- Sr-Mg-Al compound Sr4Mg3Al [P4/mmm, tetragonal], neutral strontium vacancy defect (8-fold site), 32-site supercell, all Δμ = 0 relative to the elemental phases: r2SCAN energy of formation 1.43 eV